[DFT-r2SCAN] V_O with 2 N substituting for 2 adjacent O, near the amorphous Al2O3/amorphous InGa3Zn2O8 interface, 0.3 Å into the a-InGa3Zn2O8 from interface 1 (remark: one site in one model; involves a charge at which two N have bonded as N2 or its anion; includes a wider rearrangement of the stack; the same calculation in HSE06 missed its lab check): Fermi level above the amorphous InGa3Zn2O8 VBM at which charge states +5 and +3 have equal formation energy = 1.11 eV
[DFT-HSE06] an O vacancy with 2 N in place of 2 O beside it near the interface of amorphous HfO2 on amorphous InGa3Zn2O8, 0.2 Å into the amorphous HfO2 from interface 1 (remark: one site in one model; a metastable level; a nearby site is lower; a lower state of another sort isn't counted; includes a wider rearrangement of the stack; this method missed its lab check): Fermi level above the amorphous InGa3Zn2O8 VBM at which charge states +5 and +4 have equal formation energy = 1.42 eV